[HISS] oxygen vacancy near the a-SiO2/a-InGaZnO4 interface (model 2), 5.7 Å into the amorphous SiO2 from interface 2 (remark: one site in one model; shallow levels aren't counted): stable charge with the Fermi level at the VBM of amorphous InGaZnO4 = 2 e, stable charge with the Fermi level at the CBM of amorphous InGaZnO4 = 0.00 e
[r2SCAN+rVV10//rev-vdW-DF2] atomic hydrogen bound to Rh(111) in the presence of 2.5 preadsorbed acac ligands per nm², 1.57 nm² cell, acac: acetylacetonate (remark: the same calculation in rev-vdW-DF2 missed its lab check on clean surfaces; the slab's lower magnetic state isn't used; the clean surface's cell may differ in width): change in adsorption energy from the clean surface (positive if weaker) = 0.27 eV
[r2SCAN-D4/SMD//B3LYP-D4] Si–H bond-breaking reaction of Si(OSiH3)3–H, a cluster model for native SiO_x on Si, with H2F3⁻(aq), 3 further explicit waters, etchant at 1 mol/L, associative path (remark: this method missed its lab check): Gibbs energy of the reactant complex relative to the separated reactants (25 °C) = 29.5 kJ/mol, Gibbs energy of the first transition state relative to the separated reactants (Si-F forms and 2 H transfers, 25 °C) = 44.8 kJ/mol, Gibbs energy of the first intermediate relative to the separated reactants (adduct, 25 °C) = 35.7 kJ/mol, Gibbs energy of the second transition state relative to the separated reactants (Si-F forms and H transfer, 25 °C) = 67.1 kJ/mol, Gibbs energy of the second intermediate relative to the separated reactants (adduct, 25 °C) = 38.7 kJ/mol, Gibbs energy of the third transition state relative to the separated reactants (Si-H breaks and 3 H transfers, 25 °C) = 54.9 kJ/mol
[PBEsol on r2SCAN+rVV10 geometries] La dopant on the Zr site at the 180° (010) domain wall in orthorhombic Pca2_1 ZrO2, with the tetragonal pattern kept and the polar layers in register, charge -1, defect at (0, 0, 0) of the non-polar parent's cell, one defect per 54 Å² of wall (remark: not checked against measurements; uncorrected for its images' field, which can attract the wall): size of its energy difference between the two domains = 0.000 eV
[RPBE] Σ29 (520)[001] symmetric tilt grain boundary in rock-salt TiN (remark: not checked against measurements): work of separation = 1.53 J/m²
[PBEsol on HSE06 geometries] zircon-type HfSiO4, substitutional aluminum on the silicon site (Al_Si), charge 0, spin 1/2, about Cs symmetry, nucleus: O with 1 Si at 1.63 Å and 2 Hf at 2.11 to 2.30 Å, 2.79 Å from the atom with the most spin, mean of 2 alike (remark: a lower, rearranged state exists): isotropic ¹⁷O hyperfine coupling a = -2.23 MHz, axial ¹⁷O hyperfine coupling b (A∥ = a + 2b) = -6.36 MHz, quadrupole coupling eQVzz/h of ¹⁷O = 2.29 MHz, net spin on the atom (in its Voronoi cell) = 0.039 electrons
[ωB97X-D3(BJ)] gaseous AuMe3(PMe3)⁺, doublet, cation of: trimethyl(trimethylphosphine)gold: largest C-Au-P angle = 178 degrees
[HSE06 ΔSCF on r2SCAN+rVV10 geometries] dried non-crystalline SiO2 with strained, surface-exposed Si and free OH at an areal density of 1.4 nm⁻², surface Si atom (bonded to 3 O, and to C of the adsorbate; 1.2 Å below the adsorbate-free surface's top heavy atom) beside reacted 3-hexyne (inserted into a surface Si-O bond), coverage 0.69 per nm² (remark: its lab check passed, but had no case like this; one small patch, and a learned potential made the glass; the surface is metastable, as it has a lower form; other products may be lower): core-level Si 2p3/2 binding energy (from the vacuum level of the adsorbate-free surface, calibrated to one measured line) = 108.14 eV, core-level Si 2p3/2 binding-energy shift (relative to the substrate's own line) = -0.71 eV
[scalar-relativistic r2SCAN] an isolated pair of neutral Ca and Ir atoms, lowest electronic state found, positive if the Ir end is positive: dipole moment (0.7 Å apart) = -1.99 D, dipole moment (0.8 Å apart) = -1.16 D, dipole moment (0.9 Å apart) = -1.11 D, dipole moment (1 Å apart) = -1.61 D, dipole moment (1.1 Å apart) = -2.36 D, dipole moment (1.2 Å apart) = -3.18 D
[BEEF-vdW on rev-vdW-DF2 geometries] bare Cu2O(111), ordered monolayer of the thiol C11H24S (R-SH → RS* + H*, R = undecyl, H* on a surface anion), 3.23 molecules per nm², 1 per cell (remark: not checked against measurements; a non-stoichiometric surface may be more stable; includes a rearrangement of the surface): reaction energy per molecule (from the uncoated surface and the gas, negative if favourable) = -2.29 eV
[ωB97M-V//ωB97X-D3(BJ)] dissociation of gaseous IrO(OH)2⁻ into IrO(OH) and OH⁻ (remark: not checked against measurements; a ground state's spin is unsure): dissociation energy at 0 K = 3.09 eV
[r2SCAN-D4//ωB97X-D3(BJ)] H⁻ production by DEA to gas-phase CF3CH2CF3 with CF3CHCF3 as the neutral fragment, parent molecule: 1,1,1,3,3,3-hexafluoropropane (remark: not checked against measurements): thermochemical threshold energy at 0 K = 3.55 eV